Calculated properties

Within PBE, the (10-11) ilmenite-type NaNbO3 surface in R-3, #148 (17.9 Å slab) is found to have an electron affinity (EA) of 2.64 eV.